First-principles data

Calculations on an O atom (bonded to 1 In, 2 Ga and 1 Zn; to 1 In and 2 Ga without the defect; 3.67 Å from the defect) at an O vacancy holding one H (charge -1; as H on metal; the missing O was bonded to 1 In, 1 Ga and 2 Zn; nearest metals Ga at 1.9 Å, Zn at 2.1 Å, In at 2.3 Å, Ga at 2.4 Å and Zn at 2.5 Å) in amorphous InGaZnO4 cooled from the melt at 270 K/ps with HSE06 on r2SCAN geometries (remark: such values missed their lab check; a learned potential made the glass; metals trap two of the electrons, and in HSE06 such forms are almost never as stable as charge +1) yield a quadrupole coupling C_Q of ¹⁷O of 2.26 MHz.